First-principles data

| compound | symmetry | case | functional | remark | isotropic ¹⁷O hyperfine constant A_iso [MHz] | ¹⁷O anisotropic hfi parameter (A∥ − a)/2 [MHz] | ¹⁷O quadrupole coupling constant [MHz] | atomic spin population (Voronoi partitioning) [electrons] |
|---|---|---|---|---|---|---|---|---|
| monoclinic HfO2 | P21/c | Al on Hf's site next to F on O's site, charge +1, spin 1/2, on the O site with 3 Hf at a mean 2.08 Å, about C1 symmetry, nucleus: O with 1 Al at 1.94 Å and 3 Hf at 2.23 to 2.67 Å, 2.4 Å from the atom with the most spin | DD-PBE0 on HSE06 geometries | a lower, rearranged state exists | -29.9 | -29.7 | -3.19 | 0.181 |